compound & symmetry & system & method & remark & result \\
\hline
Sn$_{4}$CdTe$_{5}$ & I4/m & - & r2SCAN meta-GGA & - & electronic density of states near the Fermi level (within about 0.2 eV) 0.105 states/eV per atom; Hill shear modulus 24.50 GPa; polycrystalline Young's modulus (Hill) 62.14 GPa; Poisson's ratio (Voigt–Reuss–Hill average) 0.268; v$_{L}$ (polycrystal) 3.457 km s⁻¹; aggregate shear-wave velocity V$_{S}$ 1.945 km s⁻¹ \\
HfPt2Se5Te & P3m1 & -0.8% biaxial strain in the (0001) plane & rVV10 & - & electronic density of states near the Fermi level (within about 0.2 eV) 0.155 states/eV per atom; elastic strain energy 1.244 meV atom⁻¹; mean in-plane stress σ$_{∥}$ (positive = tensile) -1.054 GPa \\
LuCo$_{2}$Ge$_{2}$ & I4/mmm & -3% uniaxial deformation along [001] & SCAN & - & electronic density of states near the Fermi level (within about 0.2 eV) 0.547 states/eV per atom \\
ordered Ir$_{3}$Si$_{0.5}$Ge$_{0.5}$ & I-42m & - & DFT (PBEsol) & - & electronic density of states near the Fermi level (within about 0.2 eV) 0.560 states/eV per atom \\
Hf$_{2}$RhAu & P4/mmm & in the Hf$_{2}$RhZn lattice & HISS & - & electronic density of states near the Fermi level (within about 0.2 eV) 0.645 states/eV per atom; mean magnitude of the group velocity on the Fermi surface 6.121 10⁵ m/s \\
La$_{2}$Ag$_{4}$ZnIn$_{3}$ & Amm2 & - & DFT (PBEsol) & doubtful & electronic density of states near the Fermi level (within about 0.2 eV) 0.655 states/eV per atom \\
Hf$_{3}$CuZn$_{2}$ & P4/mmm & - & WC & - & electronic density of states near the Fermi level (within about 0.2 eV) 0.901 states/eV per atom \\
MgNbZnNi & F-43m & - & LAK & - & electronic density of states near the Fermi level (within about 0.2 eV) 0.580 states/eV per atom; mean magnitude of the group velocity on the Fermi surface 3.402 10⁵ m/s \\
La$_{2}$PtAl$_{3}$ & R-3m & - & HSE06 hybrid DFT & - & electronic density of states near the Fermi level (within about 0.2 eV) 0.432 states/eV per atom \\
LaPdAuAg & R3m & - & HSE03 & - & electronic density of states near the Fermi level (within about 0.2 eV) 0.360 states/eV per atom; mean magnitude of the group velocity on the Fermi surface 6.015 10⁵ m/s \\
Sn$_{5}$Si$_{2}$C & Cmm2 & - & HSEsol & - & electronic density of states near the Fermi level (within about 0.2 eV) 0.309 states/eV per atom \\
TiTaCu$_{2}$ & Pmmm & - & DFT (PBEsol) & - & electronic density of states near the Fermi level (within about 0.2 eV) 0.944 states/eV per atom; mean magnitude of the group velocity on the Fermi surface 3.983 10⁵ m/s; Hill shear modulus 55.59 GPa; polycrystalline Young's modulus (Hill) 150.0 GPa; Poisson's ratio (Voigt–Reuss–Hill average) 0.349; v$_{L}$ (polycrystal) 4.786 km s⁻¹ \\
MgCoGe & P4/nmm & - & HISS & - & electronic density of states near the Fermi level (within about 0.2 eV) 0.277 states/eV per atom \\
L11 PtPd & R-3m & - & AM05 & - & electronic density of states near the Fermi level (within about 0.2 eV) 1.951 states/eV per atom; mean magnitude of the group velocity on the Fermi surface 3.418 10⁵ m/s \\
YScAu2Ge2 & P3m1 & +0.8% biaxial strain in the (0001) plane & rev-vdW-DF2 & doubtful: the average over energy may be far from the value at the Fermi level itself, and can even change the other way & electronic density of states near the Fermi level (within about 0.2 eV) 0.267 states/eV per atom \\
Pb$_{3}$Ge$_{5}$ & Amm2 & +2.25% biaxial strain in (010), no Poisson relaxation & HSEsol+SOC & - & electronic density of states near the Fermi level (within about 0.2 eV) 0.097 states/eV per atom; elastic strain energy 10.35 meV atom⁻¹; mean in-plane stress σ$_{∥}$ (positive = tensile) 2.459 GPa \\